r²SCAN+rVV10 run on AuCoS2 in P63/mmc, #194 finished: hole effective mass m_h* harmonically averaged over directions = 0.838 m0
DFT-LDA run on BaSrAsI in R3m, #160 (remark: doubtful) finished: hole effective mass m_h* harmonically averaged over directions = 0.612 m0
r2SCAN meta-GGA run on Na2AgTlBr6 in R3 (remark: doubtful) finished: hole effective mass m_h* harmonically averaged over directions = 1.724 m0
GLLB-SC run on PbCdSSe in P3m1 finished: hole effective mass m_h* harmonically averaged over directions = 0.922 m0
r²SCAN+D4 run on AgZnGaS3 in Cm, #8 (remark: doubtful) finished: hole effective mass m_h* harmonically averaged over directions = 1.156 m0
r2SCAN meta-GGA run on K2HgSnSSe3 in Cm, #8 (remark: doubtful) finished: hole effective mass m_h* harmonically averaged over directions = 1.189 m0
WC run on InGaB2N4 in I-42m finished: hole effective mass m_h* harmonically averaged over directions = 0.483 m0
DFT-LDA run on KNaPbHgCl6 in R3, #146 finished: hole effective mass m_h* harmonically averaged over directions = 1.001 m0
MGGAC run on ScAsS2 in P1, #1 finished: hole effective mass m_h* harmonically averaged over directions = 0.955 m0
DFT (PBEsol) run on Sc2InYN4 in R-3m finished: hole effective mass m_h* harmonically averaged over directions = 0.403 m0, arithmetic mean of the Voigt and Reuss shear moduli = 120.0 GPa, E_VRH = 297.8 GPa, elastic stiffness coefficient c11 = 370.9 GPa, elastic stiffness coefficient c12 = 109.0 GPa
rMS-RPBEl run on K2CdGeSe4 in I-4, #82 finished: hole effective mass m_h* harmonically averaged over directions = 0.918 m0
DFT (PBEsol) run on Rb4HI2Cl in Cmmm, #65 (remark: doubtful) finished: hole effective mass m_h* harmonically averaged over directions = 4.814 m0
r2SCAN meta-GGA run on ScVO4 in P2/c, #13 finished: hole effective mass m_h* harmonically averaged over directions = 1.439 m0
AK13 run on Mg3Ga2O6 in R3m, #160 (remark: doubtful) finished: hole effective mass m_h* harmonically averaged over directions = 3.320 m0
rVV10 run on LiScBr4 in P2/m, #10 (remark: doubtful) finished: hole effective mass m_h* harmonically averaged over directions = 0.978 m0
DFT-LDA run on MgCdGe2P3As in P1, #1 finished: hole effective mass m_h* harmonically averaged over directions = 0.178 m0
DFT-LDA run on InAlO3 in R3m (remark: doubtful) finished: hole effective mass m_h* harmonically averaged over directions = 1.458 m0
r2SCAN meta-GGA run on K2PtSeS in C2/c, #15 (remark: doubtful: two programs disagree under PBEsol) finished: hole effective mass m_h* harmonically averaged over directions = 1.523 m0
r²SCAN+D4 run on BaSrCaS3 in C2/m, #12 finished: hole effective mass m_h* harmonically averaged over directions = 0.580 m0, highest Γ-point phonon frequency of the simulation cell = 289.0 cm^-1, Ba2CaS3–Sr2CaS3 mixing energy (P-3m1 endmembers as reference) = 15.15 meV per atom
mBEEF run on K2AcSbS4 in P2/m, #10 (remark: doubtful) finished: hole effective mass m_h* harmonically averaged over directions = 1.263 m0
optB86b-vdW run on TlNO3 in R3m, #160 (remark: doubtful: it relaxed to a cell whose proportions differ from the given one's by over 8%) finished: hole effective mass m_h* harmonically averaged over directions = 3.527 m0
HLE17 run on AgBO2 in I-42d, #122 finished: hole effective mass m_h* harmonically averaged over directions = 2.352 m0
DFT-LDA run on ScZn2SbSO5 in P1, #1 finished: hole effective mass m_h* harmonically averaged over directions = 1.086 m0
rev-vdW-DF2 run on Rb2NaKH4 in Cmmm, #65 (remark: doubtful) finished: hole effective mass m_h* harmonically averaged over directions = 1.277 m0